{"compound": "Ba3Sc2WO9", "space_group": "P-3m1", "system": "neutral O vacancy (next to 1 W), 30-atom cell", "method": "r²SCAN+D3(BJ)-ATM", "total magnetic moment per cell [μB]": 0.000, "largest local spin magnetic moment μ_spin [μB]": 0.225}
{"compound": "Ag2HgS2Se2Si", "space_group": "C2", "system": "Sb_Se center, 1 out of 8", "method": "WC", "remark": "doubtful", "total magnetic moment per cell [μB]": 0.324, "largest local spin magnetic moment μ_spin [μB]": 0.118}
{"compound": "rock-salt CdS", "space_group": "Fm-3m", "system": "Cr substituting for Cd, 1 in 27", "method": "BLYP", "remark": "doubtful: the moment doesn't fit the electron count, so bands are partly filled on this k-mesh", "total magnetic moment per cell [μB]": 3.25, "largest local spin magnetic moment μ_spin [μB]": 3.277}
{"compound": "Mg3MnN3", "space_group": "Cmcm", "system": "O_N center (6-fold site), 1 out of 12", "method": "MVS", "remark": "doubtful: the moment doesn't fit the electron count, so bands are partly filled on this k-mesh", "total magnetic moment per cell [μB]": 1.5, "largest local spin magnetic moment μ_spin [μB]": 3.335}